formula; symmetry; theory; birefringence at 589 nm
BaLa₃Ti₄O₁₂; P1; r²SCAN+U shifted to the HSE06 gap; 0.801